We ran rev-vdW-DF2//r²SCAN+rVV10 on TaCl5 adsorbed on bare monoclinic HfO2(001) (coverage 0.95 per nm², intact) (remark: not checked against measurements; the surface is metastable, as it has a lower form; at best metastable, as a reacted form is lower in r2SCAN+rVV10) and found that its adsorption energy (negative if bound) is -2.86 eV. When atomic Br on Si-terminated tetragonal WSi2(112) with 6.4 Br per nm² preadsorbed (in-plane cell area 1.24 nm²) is calculated with rev-vdW-DF2 (remark: this method missed its lab check on clean surfaces; the surface itself rearranges; the layer rearranges into a higher form than its reference, and a lower one may exist; the layer has a lower arrangement that the search missed), the adsorption energy (negative if bound) is -2.64 eV and the change in adsorption energy from the clean surface (positive if weaker) is 0.64 eV. When O3 adsorbed on Ru(0001) precovered with 2.9 tmm per nm² (1.02 nm² cell, tmm: trimethylenemethane) is calculated with RPBE//rev-vdW-DF2 (remark: the same calculation in rev-vdW-DF2 missed its lab check on clean surfaces; the program warned about an electronic state; includes a transfer of charge that depends on the cell, and is probably overstated; an adsorbed state may be short-lived; only a state on top of the layer, and a chemisorbed one may have been missed; it may split as it lands), the adsorption energy (negative if bound) is -0.36 eV. When SiH4* on NbSi2(10-12) (Si-terminated) with 9.1 Cl per nm² pre-adsorbed (in-plane cell area 1.53 nm²) is calculated with rev-vdW-DF2 (remark: this method missed its lab check on clean surfaces; the surface itself rearranges; an adsorbed state may be short-lived; the layer has a lower arrangement that the search missed; the search may have missed a lower arrangement of the layer; may include a further rebuilding of the surface), the adsorption energy (negative if bound) is -0.26 eV. When CH3 adsorbed on Si-terminated tetragonal MoSi2(112) precovered with 1.8 C6H6 per nm² (in-plane cell area 1.65 nm²) is calculated with optB88-vdW//rev-vdW-DF2 (remark: the same calculation in rev-vdW-DF2 missed its lab check on clean surfaces; an adsorbed state may be short-lived), the adsorption energy (negative if bound) is -2.58 eV. When CH3OH(ads) on Mo(110) with an initial acetylacetonate coverage of 2.3 per nm² (1.75 nm² cell, acac: acetylacetonate) is calculated with rev-vdW-DF2 (remark: this method missed its lab check on clean surfaces; the layer has a lower arrangement that the search missed), the adsorption energy (negative if bound) is -0.86 eV.